Simulation summary

At the r2SCAN+U level, Sr7Cu24PdO32 [Cmm2] shows a volumetric mass density of 5.42 g/cm3 and an energy relative to competing phases of 54 meV/atom. At the r2SCAN+rVV10 level, AlTeBr7 [Pc, no. 7] shows a volumetric mass density of 3.68 g/cm3, an energy relative to competing phases of -2 meV/atom and an atomization energy per atom of 2.61 eV per atom. At the r2SCAN+D4 level, Ta9S [P4/nmm, no. 129] shows a volumetric mass density of 15.54 g/cm3, an energy relative to competing phases of 22 meV/atom and a N(EF) of 0.98 per eV per atom. At the r2SCAN+rVV10 level, LiSmSi [P4/nmm, no. 129] shows a volumetric mass density of 4.95 g/cm3, an energy relative to competing phases of 26 meV/atom and a N(EF) of 0.22 per eV per atom.